Calculations on the gas-phase dissociation W(CO)2(PH3)⁺ → W(CO)2⁺ + PH3 with ωB97M-V//ωB97X-D3(BJ) (remark: not checked against measurements; unsure, as CCSD(T) disagrees; a ground state's spin is unsure) yield an energy change on dissociation at 0 K of 2.08 eV.
Calculations on the dissociation of gas-phase HfCl3I⁺ into HfCl2I⁺ and Cl with ωB97M-V//ωB97X-D3(BJ) (remark: not checked against measurements) yield an energy change on dissociation at 0 K of 3.01 eV.